First-principles data

cubic gadolinium oxide
functional: PBE
calculated bandgap: 3.13 eV
observed: band gap 5.6 eV